DFT results

tetragonal Ru4HfZrSi4 (space group P4/mmm) by BLYP -> D(E) averaged from about 0.2 eV below to about 0.2 eV above E_F 0.435 states/eV per atom
ZrSiCSn, sheet, on the lattice of PbSiCSn by PW91 -> D(E) averaged from about 0.2 eV below to about 0.2 eV above E_F 1.202 states/eV per atom